compound & case & theory & remark & isotropic component of the aluminum-27 hyperfine interaction [MHz] & axial part b of the aluminum-27 hyperfine interaction (A∥ = A_iso + 2b) [MHz] \\
\hline
α-Al2O3 & Si–vacancy defect pair (SiAl–VAl), charge -1, spin 1/2, about C1 symmetry, nucleus: Al with 6 O at 1.86 to 1.94 Å, 1.89 Å from the atom with the most spin & r2SCAN on HSE06 geometries & the isotropic part lacks core polarization & -18.8 & 0.87 \\